DFT results

Within r2SCAN+rVV10, one Re adatom on free-standing graphene containing a V3 triple vacancy (at the saddle point for penetration through the sheet) (remark: the spin state depends on the k-mesh) is found to have a Hirshfeld spin moment of Re of 1.60 μ_B and a net spin magnetization of 1.01 μ_B.